phenacite-type germanium nitride / DFT-r2SCAN / density: 5.27 g/cm3 / energy relative to the most stable decomposition products: -155 meV per atom / cohesive energy: 4.56 eV per atom; vs observed: Ge3N4 (rhombohedral, R-3): density 5.25 g/cm³ (pycnometry)